Computed values

Calculations on one triplet O2 molecule in amorphous SiO2 with one OH group to six Si (modelled as Si36O75H6) (at one cell's bottleneck, centred 2.37 Å from the nearest atom of the undisturbed glass, closest contact O to O 2.64 Å) with r²SCAN+rVV10 (remark: the glass is a bond-switching model; the search can miss sites where the gas takes an electron or reacts) yield a diffusion jump length λ of 5.3 angstrom, a net displacement of the most displaced host atom in the barrier-crossing event of 0.2 angstrom, an Em of that single hop from its higher-energy site (coarser settings) of 0.18 eV and a diffusion barrier of that individual hop from its more stable site, with coarser settings of 0.44 eV.
Calculations on one N2 molecule in SiO₂ in a low-density amorphous state (bottleneck of one cell, d(center–nearest atom) = 2.89 Å in the unperturbed host, guest–host d_min = 2.94 Å for N···O) with r²SCAN+rVV10 (remark: the glass is a bond-switching model; the top is approximate, as no saddle converged) yield a diffusion jump length λ of 0.8 angstrom, a net displacement of the most displaced host atom in the barrier-crossing event of 0.0 angstrom, an Em of that single hop from its higher-energy site (coarser settings) of 0.08 eV and a diffusion barrier of that individual hop from its more stable site, with coarser settings of 0.08 eV.
Calculations on one Ar atom in amorphous SiCN:H with a hydrogen content of 39 at.% (simulation cell Si₃₆N₂₂C₂₈H₅₄) (at the bottleneck of one simulation cell, in a ring of 13 Si, 10 C and 3 N atoms, centered 1.73 Å from the nearest atom of the unperturbed glass, shortest contact Ar–H 2.40 Å) with r²SCAN+rVV10 (remark: the glass is a bond-switching model; the top is approximate, as no saddle converged) yield a diffusion jump length λ of 5.2 angstrom, a net displacement of the most displaced host atom in the barrier-crossing event of 0.1 angstrom, an Em of that single hop from its higher-energy site (coarser settings) of 0.80 eV and a diffusion barrier of that individual hop from its more stable site, with coarser settings of 0.83 eV.